Crystal; System; Method; Remark; Core-level Ir 4f7/2 binding energy (from the Fermi level, calibrated to one measured line) [eV]; Core-level Ir 4f7/2 binding-energy shift (relative to the substrate's own line) [eV]; Initial-state part of the Ir 4f7/2 shift (relative to the substrate's own line) [eV]; Final-state (screening) part of the Ir 4f7/2 shift (relative to the substrate's own line) [eV]
uncovered (111) face of iridium; "surface Ir atom (bonded to 9 Ir, and to Si of the adsorbate; level with the adsorbate-free surface's top heavy atom; one of 2 alike) beside reacted SiBr4 (split into Br2Si (on Ir) and 2 × Br (on Ir)), adsorption density 0.98 nm⁻²"; r²SCAN ΔSCF on r²SCAN+rVV10 geometries; "its lab check passed, but had no case like this; other products may be lower"; 60.41; -0.40; -0.54; 0.14